When one He atom in non-crystalline SiO2 (lowest-energy interstitial site of one cell, centre 3.05 Å from the nearest pristine host atom, shortest contact with the host He···O 3.05 Å, static configuration) is calculated with r2SCAN+rVV10 (remark: a learned potential made the glass), the Bader charge of He is -0.01 e, the largest displacement of an atom of the glass is 0.01 Å and the strain energy of the glass is 0.00 eV.
We ran r2SCAN+rVV10 on one He atom in non-crystalline GeS2 (single-cell bottleneck, center-to-nearest-atom distance 2.49 Å in the pristine glass, closest approach 2.69 Å between He and S, evaluated at the transition state) (remark: a learned potential made the glass) and found that its Bader charge of He is -0.03 e, its largest displacement of an atom of the glass is 0.25 Å and its strain energy of the glass is 0.07 eV.